DFT results

Task: estimate the r²SCAN result for Al on Zr's site next to Ga on Zr's site in monoclinic ZrO2 [P21/c].
Answer: metastable (0/-1) thermodynamic transition level above the valence band edge 1.16 eV and metastable (-1/-2) thermodynamic transition level above the valence band edge 0.54 eV